[HSE] strontium bismuth tin iodide SrBiSnI4 in R-3m, no. 166: calculated E_g = 0.36 eV
[r²SCAN] vanadium(III) oxyfluoride (VOF) in Pca21, no. 29: magnetization M = 0.67 μB per atom